Calculated properties

When the band of the O-H stretch of hydrogen-bonded OH bonded to Si (one mode per cell) at the reacting site after the step O-H* + O-MoOCl3* → (O)2MoOCl2* + HCl (earlier: MoOCl4 binds at O-H and loses Cl as HCl) on a-SiO₂ (4.1 OH/nm²) (cell area 1.5 nm²) is calculated with r2SCAN+rVV10 (remark: not checked against measurements; one small patch, and a learned potential made the glass; the product may have lower forms), the infrared intensity (per cell, field normal to the surface) is 9.9 km/mol.
When the band of the scissor of NH2 bonded to Si (mixed with the scissor of NH2 bonded to Hf; scissor of NH2 bonded to Hf and Si; 4 modes per cell) at the reacting site after the step N-HfCl(NH2)2* + NH3 → N-Hf(NH2)3* + HCl (earlier: HfCl4 binds at N-H and loses Cl as HCl, then NH3 replaces the grafted group's Cl with NH2, releasing HCl (twice)) on (0001) face of beta-Si₃N₄ carrying 6.0 NH₂ sites and 6.0 NH sites per nm² (cell area 1.5 nm²) is calculated with r2SCAN+rVV10 (remark: not checked against measurements; the product may have lower forms), the infrared intensity (per cell, field normal to the surface) is 100 km/mol.
We ran rev-vdW-DF2 on the band of the umbrella of CH3 bonded to N (2 modes per cell) at the reacting site before the step O-H* + O-SiMe2(NMe2)* → (O)2SiMe2* + HNMe2 (earlier: SiMe2(NMe2)2 binds at O-H and loses NMe2 as HNMe2) on (0001)-oriented α-Al₂O₃ with a hydroxylated surface (15.3 bridging OH sites/nm²) (cell area 1.4 nm²) (remark: not checked against measurements) and found that its infrared intensity (per cell, field normal to the surface) is 0.4 km/mol.
When the band of the bend of OH bonded to Ga (one mode per cell) at the reacting site after the step O-SiH3* + H2O → O-SiH2(OH)* + H2 (earlier: SiH3(NiPr2) binds at O-H and loses NiPr2 as HNiPr2) on a-InGaZnO₄ (6.9 OH/nm²) (cell area 1.2 nm²) is calculated with r2SCAN+rVV10 (remark: not checked against measurements; one small patch, and a learned potential made the glass; the product may have lower forms), the infrared intensity (per cell, field normal to the surface) is 9.3 km/mol.
When the band of the bend of GeH bonded to three Si (2 modes per cell) at the reacting site after the step H2O(g) → OH* + H* (at the two atoms of one dimer (bare Si and bare Ge)) on bare silicon (001) surface with a 2×1 reconstruction (cell area 2.4 nm²) is calculated with r2SCAN+rVV10 (remark: not checked against measurements; the product may have lower forms), the infrared intensity (per cell, field normal to the surface) is 0.5 km/mol.